{"formula": "Cu (110) with an YB6 (110) overlayer, lattice match 3", "xc": "r²SCAN+rVV10", "W_sep [J/m2]": 2.67, "shortest interatomic distance across the interface [Å]": 1.96, "contact potential difference Φ(YB6) − Φ(Cu) [eV]": 0.972}
{"formula": "Sr3GeO (100) with a SrGd2O4 (001) overlayer", "xc": "r²SCAN+rVV10", "W_sep [J/m2]": 0.755, "shortest interatomic distance across the interface [Å]": 2.36, "interface dipole barrier [eV]": -0.296}
{"formula": "Ag3Sn (100) with a LaH2 (111) overlayer", "xc": "r²SCAN+rVV10", "W_sep [J/m2]": 1.53, "shortest interatomic distance across the interface [Å]": 2.12, "contact potential difference Φ(LaH2) − Φ(Ag3Sn) [eV]": -1.98}
{"formula": "ZrN (100) with a RuO2 (110) overlayer", "xc": "r²SCAN+rVV10", "W_sep [J/m2]": 3.91, "shortest interatomic distance across the interface [Å]": 2.11, "contact potential difference Φ(RuO2) − Φ(ZrN) [eV]": 3.42}
{"formula": "CdSnAs2 (110) with a cubic CdS (110) overlayer", "xc": "r²SCAN+rVV10", "W_sep [J/m2]": 1.15, "shortest interatomic distance across the interface [Å]": 2.54, "interface dipole barrier [eV]": 0.221}
{"formula": "WP2 (111) with a Bi (0001) overlayer", "xc": "r²SCAN+rVV10", "W_sep [J/m2]": 0.853, "shortest interatomic distance across the interface [Å]": 2.81, "contact potential difference Φ(Bi) − Φ(WP2) [eV]": -0.696}
{"formula": "ilmenite-type CaSnO3 (0001) with a ZrB2 (0001) overlayer", "xc": "r²SCAN+rVV10", "remark": "this method failed a lab check: work of separation", "W_sep [J/m2]": 2.21}
{"formula": "SnO2 (110) with a TlBr (110) overlayer", "xc": "r²SCAN+rVV10", "W_sep [J/m2]": 0.829, "shortest interatomic distance across the interface [Å]": 2.37, "interface dipole barrier [eV]": -1.58}
{"formula": "TlBiS2 (0001) with a RuAl2 (001) overlayer", "xc": "r²SCAN+rVV10", "W_sep [J/m2]": 0.873, "shortest interatomic distance across the interface [Å]": 2.61, "interface dipole barrier [eV]": 1.03}
{"formula": "SrCuAs (0001) with a SrS2 (100) overlayer, lattice match 3", "xc": "r²SCAN+rVV10", "W_sep [J/m2]": 1.33, "shortest interatomic distance across the interface [Å]": 2.59, "interface dipole barrier [eV]": 1.26}
{"formula": "Cu2O (110) with a LiZnN (110) overlayer", "xc": "r²SCAN+rVV10", "W_sep [J/m2]": 1.75, "shortest interatomic distance across the interface [Å]": 1.82, "interface dipole barrier [eV]": -0.622}
{"formula": "Fe2O3 (0001) with a Mg (0001) overlayer", "xc": "r²SCAN+rVV10", "remark": "this method failed a lab check: work of separation", "W_sep [J/m2]": 2.82}